Simulation summary

formula & case & theory & distance between the central Ti and the leaving O [Å] & imaginary frequency (absolute value) [cm^-1] & d(Ti–F) of the forming bond [Å] & forming bond–leaving group bond angle [deg] \\
\hline
first transition state (TS1) along the pathway by which HF breaks the Ti–O bond of Ti(OH)$_3$-OTi(OH)$_3$ (a cluster representing TiO$_2$) in water & 6 further explicit waters, etchant at 1 mol/L, a path on which the metal first binds the new group; at this point: Ti-F forms & B3LYP-D4/C-PCM & 1.904 & 76 & 2.796 & 77 \\